Computed values

At the rev-vdW-DF2 level, Co/Si-terminated CoSi(100) with C in a subsurface interstitial position (1.3 C atoms/nm², lowest-energy site 2.15–4.3 Å below the surface) (remark: this method missed its lab check on pure metals; the clean slab may be magnetic) shows a C incorporation energy referenced to gaseous CH$_{4}$ minus 2 H$_{2}$ (negative means exothermic) of 4.66 eV.
According to RPBE on rescaled rev-vdW-DF2 geometries, Ru(0001) with subsurface interstitial H (areal hydrogen concentration 1.7 nm⁻², lowest-energy configuration with the atom in the first 2.15 Å below the surface) (remark: the same calculation in rev-vdW-DF2 missed its lab check on pure metals) has an E$_{abs}$(H) vs. ½ H$_{2}$(g) (exothermic if < 0) of 0.54 eV and an E$_{rel}$ with respect to H_ads of 1.01 eV.
At the r²SCAN+rVV10 on rescaled rev-vdW-DF2 geometries level, subsurface interstitial H under the Cu(111) surface (2.0 H atoms/nm², most stable site 2.15 to 4.3 Å deep) (remark: the same calculation in rev-vdW-DF2 missed its lab check on pure metals) shows an E$_{abs}$(H) vs. ½ H$_{2}$(g) (exothermic if < 0) of 0.45 eV and an E$_{rel}$ with respect to H_ads of 0.80 eV.
According to rev-vdW-DF2, B at a subsurface interstitial site of Al-terminated RuAl(100) (areal boron concentration 1.4 nm⁻², lowest-energy configuration with the atom in the first 2.15 Å below the surface) (remark: this method missed its lab check on pure metals; metastable, as a structure with a displaced host atom lies lower) has a boron absorption energy (gas reference: BH$_{3}$ minus 3/2 H$_{2}$, negative for exothermic uptake) of 0.33 eV and an E$_{rel}$ with respect to B_ads of -0.26 eV.